DFT results

hybrid DFT (HSE06) predicts that a neutral Si vacancy in SrAuSi [P63/mmc] (24-atom cell) has a density of electronic states g(E) within roughly 0.4 eV on either side of the Fermi level of 0.438 states/eV per atom.